compound  space group  system  method  remark  result  lab value
Ba3NiO4  R-3c  -  r2SCAN+rVV10  -  total spin moment ms of the cell 8 μ_B; maximum atom-resolved spin moment 1.377 μ_B  -
HfGe2  C2/c  Sb substituting for Ge (8-fold site), 1 in 20  PBEsol  -  density of states within about 0.4 eV of the Fermi energy 0.320 states/eV per atom  -
rubidium magnesium antimonide RbMgSb  No. 129  neutral magnesium-site vacancy (VMg), 48-atom cell  PBEsol  doubtful: the moment doesn't fit the electron count, so bands are partly filled on this k-mesh  calculated largest gap near EF 1.085 eV; calculated energy gap between occupied and unoccupied states 0.000 eV  -
t-HfO2  -  tungsten on the hafnium site (WHf), 25% W  r2SCAN+rVV10  doubtful  calculated largest gap near EF 2.231 eV  undoped HfO2 (monoclinic, P21/c): band gap 5.7 eV
Mg-Pd-Al compound Mg2Pd5Al  No. 55  -  optB88-vdW  doubtful: it includes the strain energy of another functional's geometry  formation energy from the elements -0.8 eV atom⁻¹  -
silver tin antimonide AgSnSb  No. 216  -  r²SCAN  -  volume per atom 26 Å³/atom  -
AlGaSeSTe  Cc  -  PBEsol  -  optical reflectivity at a wavelength of 589 nm 27.98 %; refractive index n (λ = 589 nm) 3.242; extinction coefficient at 589 nm 0.115; refractive index n (λ = 193 nm) 1.859; extinction coefficient at 193 nm 2.104  -
Y3AlO  R-3m  Fe substituting for Al, 1 in 7  HISS  doubtful  total spin moment ms of the cell 1.84 μ_B  -
iron aluminum silicide FeAl3Si2  No. 108  -  optB88-vdW  -  density of states within about 0.4 eV of the Fermi energy 0.234 states/eV per atom  -
scandium aluminum nitride Sc6Al2N  No. 225  -  HLE17  -  density of states within about 0.4 eV of the Fermi energy 0.899 states/eV per atom  -
Cs2PdS2  Immm  (010) surface, 11.0 Å film  r²SCAN  -  E_vac − E_VBM 3.8 eV  -
CuBiO3  P21/c  (001) surface, 8.4 Å film  r2SCAN+D3(BJ)-ATM  -  electron affinity χ 4.9 eV  -
ZrScPSe  No. 160  -  HSEsol  -  density of states within about 0.4 eV of the Fermi energy 0.249 states/eV per atom  -
calcium iron oxide CaFeO3  No. 62  (1 0 0) facet, 5.3 Å film  PBEsol  -  maximum atom-resolved spin moment 2.780 μ_B  -
Ga4InAs4Sb(1 0 0) slab  No. 44  4.1 Å film  N12  -  E_vac − E_VBM 4.6 eV  -
trirutile Ta2ZnO6(1 0 0) slab  -  9.5 Å film  HSE06  -  E_vac − E_VBM 8.8 eV  -
two-layer pseudowollastonite (CaSiO3)  No. 15  vanadium on the silicon site (site 1 of 2), 1 in 6  r2SCAN+rVV10  -  total spin moment ms of the cell 1 μ_B; maximum atom-resolved spin moment 0.771 μ_B  -
Rh-Pt compound RhPt  -  (10-11) surface slab, about 9 Å thick ({533} on the underlying cubic axes), with Ni for the outermost Pt  PBEsol  -  density of states within about 0.2 eV of the Fermi energy 1.810 states/eV per atom; DOS spin polarization near EF -3.01 %; maximum atom-resolved spin moment 0.652 μ_B  -
Sc2InGaN4  R3m  Hg substituting for In, 1 in 4  r²SCAN  -  total spin moment ms of the cell 1 μ_B; maximum atom-resolved spin moment 0.166 μ_B  -
Sr3Mg2Zn7  C2/m  (100) surface, 14.0 Å film  HSE06  -  work function Φ 3.0 eV  -
lanthanum zinc silicide LaZnSi  No. 187  lithium on the zinc site (LiZn), 1 in 8  LDA  doubtful: it includes the strain energy of another functional's geometry  ΔE_sub 0.6 eV  -
Hf-Au-In compound HfAuIn  No. 187  (11-20) facet, 4.7 Å film  BEEF-vdW  -  work function Φ 4.6 eV  -
barium gold oxide BaAu2O2  No. 141  neutral barium self-interstitial (Ba_i), 30-atom cell, from the pure elements  PBEsol  doubtful: two programs disagree under PBEsol  formation enthalpy -0.1 eV  -
Sc-Hf-Ru-Co compound ScHfRuCo  No. 216  iridium on the cobalt site (IrCo), 1 in 8  r²SCAN  doubtful: the cells may be in different spin or electronic states, so their differences needn't come from the stated change  ΔE_sub -2.6 eV  -
barium tin sulfide Ba2Sn3S8  No. 12  -  HSE06  -  calculated largest gap near EF 1.955 eV; calculated energy gap between occupied and unoccupied states 1.955 eV  -
Mn-Rh-Ni-Ga compound MnRhNiGa  No. 216  -  PBEsol  -  formation energy from the elements -0.4 eV atom⁻¹  -
Cr2LuLaCSi2  No. 63  -  r²SCAN  -  volume per atom 17 Å³/atom  -
Y-Pt-Pd-In compound Y3PtPd2In3  No. 157  neutral hydrogen at an interstitial site (H_i), 27-atom cell  PBEsol  -  density of states within about 0.4 eV of the Fermi energy 0.595 states/eV per atom  -
Mg-Ag-Zn-Ga compound MgAg3ZnGa  No. 11  (1 0 0) facet, 14.8 Å film  WC  doubtful: it includes the strain energy of another functional's geometry  E_surf 1.2 J m⁻²  -
Y-Cu-Al compound Y3Cu2Al  No. 123  -  SevenNet-0 (machine-learned potential)  -  B0 71 GPa  -
rhombohedral Sb  R-3m  Fe substituting for Sb, 1 in 32  PBEsol  -  density of states within about 0.4 eV of the Fermi energy 0.447 states/eV per atom  -
TeSe2  -  Ta substituting for Te in a sheet, 1 in 16  AM05  doubtful  work function Φ 4.8 eV  -